Simulation summary

crystal & symmetry & case & functional & remark & result \\
\hline
In$_{6}$GaAlN$_{8}$ (indium gallium aluminum nitride) & Cm, No. 8 & neutral V$_\text{In}$ defect (site 2 of 6), 32-site supercell & r²SCAN+D4 & - & M$_{tot}$ per cell 3 Bohr magnetons; maximum local spin moment 0.690 Bohr magnetons \\
ordered SnS$_{1.5}$Se$_{0.5}$ & P3m1 & Al$_\text{Sn}$ (next to 6 S), 1 of 8 replaced & rev-vdW-DF2 & doubtful & M$_{tot}$ per cell 0.019 Bohr magnetons; maximum local spin moment 0.002 Bohr magnetons \\
ordered Mg$_{0.75}$Hg$_{0.25}$S & Pmn2$_1$ & Bi$_\text{Mg}$ (site 2 of 2), 1 of 12 replaced & DFT-LDA & - & M$_{tot}$ per cell 0.989 Bohr magnetons; maximum local spin moment 0.682 Bohr magnetons \\
Cd$_2$Cs$_3$Pb$_2$Rb & Pm & neutral V$_\text{Cs}$ (site 3 of 3), periodic cell with 32 atoms & r²SCAN & - & M$_{tot}$ per cell 1 Bohr magnetons; maximum local spin moment 0.086 Bohr magnetons \\
HfCo2 & Fd-3m & Ni substituting for Co, 1 in 16 & GGA-PBEsol & doubtful & M$_{tot}$ per cell 4.851 Bohr magnetons \\
AlB$_2$GaN$_4$ & P3m1 & Pb$_\text{Ga}$ (site 2 of 2), 12.5% Pb doping & LAK & - & M$_{tot}$ per cell 1 Bohr magnetons; maximum local spin moment 0.296 Bohr magnetons \\
B$_6$Co$_4$O$_{13}$ & I$\bar{4}$3m & neutral Cu$_\text{i}$, periodic cell with 46 atoms & GGA-PBEsol & not the ground state & M$_{tot}$ per cell 23 Bohr magnetons; maximum local spin moment 2.450 Bohr magnetons \\
WO3 & Pbcm & V substituting for W, 1 in 8 & r²SCAN & doubtful: the moment doesn't fit the electron count, so bands are partly filled on this k-mesh & M$_{tot}$ per cell 0.784 Bohr magnetons; maximum local spin moment 0.086 Bohr magnetons \\
Hf$_2$S$_5$Se$_3$Sn$_2$ & Pm & Sb$_\text{S}$ (site 2 of 5), 1 of 10 replaced & r²SCAN+D3(BJ) & doubtful & M$_{tot}$ per cell 0.333 Bohr magnetons; maximum local spin moment 0.122 Bohr magnetons \\
InNbO4 & P2/c & Ge substituting for Nb, 1 in 4 & r²SCAN & - & M$_{tot}$ per cell 1 Bohr magnetons; maximum local spin moment 0.341 Bohr magnetons \\
corundum-type diindium trioxide & R$\bar{3}$c & Li$_\text{In}$, 25% Li doping & vdW-DF-cx & - & M$_{tot}$ per cell 2 Bohr magnetons; maximum local spin moment 0.369 Bohr magnetons \\
Ba$_2$LaO$_6$Ru & P$\bar{1}$ & Rb$_\text{Ba}$, 1 of 6 replaced & r²SCAN+rVV10 & not the ground state & M$_{tot}$ per cell 8 Bohr magnetons \\